First-principles data

Ca3ZnAl3Ge2 (calcium zinc aluminum germanide) [P-62m], (10-10) facet, 6.0 Å film by DFT (PBEsol) → surface formation energy 1.11 J/m²
intermetallic BaRh2In5 [Immm] by OFR2 (remark: doubtful: it includes the strain energy of another functional's geometry) → formation energy from the elements -0.48 eV atom⁻¹
SrMgZn3O5 (strontium magnesium zinc oxide) [Cm] by DFT-LDA (remark: doubtful: it includes the strain energy of another functional's geometry) → formation energy from the elements -2.24 eV atom⁻¹
Hf4AlC2Se [P-6m2] by DFT-LDA (remark: doubtful: it includes the strain energy of another functional's geometry) → formation energy from the elements -1.00 eV atom⁻¹
ScCo2NiC (scandium cobalt nickel carbide) [P4/mmm], neutral Ni monovacancy, 30-atom cell, from the pure elements by r2SCAN meta-GGA → ΔEf 0.07 eV
Al3As2P [Imm2] by MACE-MPA-0+D3(BJ) (machine-learned potential) → bulk modulus K 94 GPa
La2YSb2 [P4/mbm] by PET-OMat-S (machine-learned potential) → lowest optical-branch frequency at the BZ center (negative for an imaginary mode) 65.44 cm^-1
intermetallic MoCo3 [Pmmn], (100) facet, 8.0 Å film by PBEsol+DMFT → largest lasting magnetic moment of any d shell in the paramagnetic regime 0.607 μB, max. instantaneous d moment 1.837 μB, quasiparticle mass renormalisation 1.820
MgSSe3Zn3 [Cm], neutral Mg monovacancy, 32-atom cell, from the pure elements by r2SCAN+SOC (remark: doubtful: it includes the strain energy of another functional's geometry) → ΔEf 5.39 eV
AsLaSbY [R3m], neutral As-on-Sb antisite defect, 28-atom cell by DFT (PBEsol) → near-Fermi-level density of states (DOS, window half-width ≈ 0.4 eV) 0.185 states/eV per atom
ZrSnS4 (zirconium tin sulfide) [P21], substitutional vanadium impurity at the Zr site, 1 in 4 by PET-OMat-S (machine-learned potential) → energy of substitution 2.71 eV
YZrAs [P4/nmm], (100) surface, 4.1 Å film by vdW-DF-cx (remark: doubtful: it includes the strain energy of another functional's geometry) → surface formation energy 1.63 J/m²